At the PBEsol with spin–orbit coupling level, antiperovskite Sc3SnC shows a superconducting temperature at other mu star (0.10) of 0.00 K and a superconducting temperature at other mu star (0.16) of 0.00 K.
According to r2SCAN, 1T-NiTe2 has a superconducting temperature at other mu star (0.10) of 0.95 K and a superconducting temperature at other mu star (0.16) of 0.23 K.
At the r2SCAN level, hexagonal Ta3AlC2 (P63/mmc, #194) shows a superconducting temperature at other mu star (0.10) of 0.00 K and a superconducting temperature at other mu star (0.16) of 0.00 K.
At the PBEsol with spin–orbit coupling level, Cu2HfIn (Fm-3m) shows a superconducting temperature at other mu star (0.10) of 0.00 K and a superconducting temperature at other mu star (0.16) of 0.00 K.
At the r2SCAN level, BaMg2Au2 (I4/mmm) shows a superconducting temperature at other mu star (0.10) of 0.00 K and a superconducting temperature at other mu star (0.16) of 0.00 K.
According to r2SCAN, orthorhombic ScZr2 (Cmcm, #63) has a superconducting temperature at other mu star (0.10) of 1.0 K and a superconducting temperature at other mu star (0.16) of 0.18 K.
At the r2SCAN level, trigonal YScPt2Ga2 (P-3m1, #164) shows a superconducting temperature at other mu star (0.10) of 1.8 K and a superconducting temperature at other mu star (0.16) of 0.75 K.
According to r2SCAN, L11 PtCu (R-3m, #166) has a superconducting temperature at other mu star (0.10) of 0.00 K and a superconducting temperature at other mu star (0.16) of 0.00 K.